Computed values

## melt-quenched amorphous InGaZnO4 (quench rate 270 K/ps), Ga atom (bonded to 4 O; 3.25 Å from the defect) at an O vacancy holding two H (charge 0; as two H on metals; the missing O was bonded to 1 In, 1 Ga and 2 Zn; nearest metals Ga at 1.8 Å, Zn at 2.0 Å, In at 2.2 Å, Zn at 2.3 Å and In at 3.6 Å)
r2SCAN results
remark: not checked against measurements; a learned potential made the glass; with the core hole its sign may differ
initial-state Ga 1s binding-energy shift (relative to its element's mean in the defect-free film): -0.02 eV
initial-state Ga 1s binding-energy shift (relative to the same atom without the defect): 0.02 eV